Simulation summary

r²SCAN+rVV10 predicts that C8H5F3N2 (P3_2, No. 145) has a mean electron effective mass of 6.80 electron masses.